r2SCAN-L predicts that gold at the palladium position in Y$_{3}$IrPd$_{2}$Al$_{3}$ [P31m, trigonal] (site fraction 1/6) (remark: doubtful: it includes the strain energy of another functional's geometry) has a substitution energy of 0.16 eV.

DFT-r2SCAN predicts that a neutral P vacancy (site 2 of 2) in In8N3P2As3 [Pm] (32-atom cell, from the pure elements) (remark: doubtful) has a formation energy of 1.52 eV.

DFT-PBEsol predicts that the neutral antimony vacancy (4-fold site) in Nb$_{4}$Co$_{5}$Sb$_{5}$ [I$\bar{4}$, tetragonal] (supercell of 28 atoms) (remark: doubtful) has a net spin moment of the cell of 0.260 μB and a largest spin moment on one atom of 0.034 μB.

DFT-r2SCAN gives zinc at the copper position in Cu$_{3}$SbS$_{4}$ [P$\bar{4}$3m, cubic] (site fraction 1/12) a lattice constant a of 5.394 Å, a mean distance from the doped site to its 4 nearest neighbours of 2.343 Å and a change in volume per atom of 1.194 %.